DFT results

N* on Ge(100)-(2×1) (1 SH + 1 H per dimer, all SH on the same side of the row), adsorbate loading of 0.78 per nm² by r2SCAN+rVV10 (remark: at best metastable, as a reacted form is lower in r2SCAN+rVV10; a bond of the surface opens) → d_min(N_ads-Ge_surf) 1.81 angstrom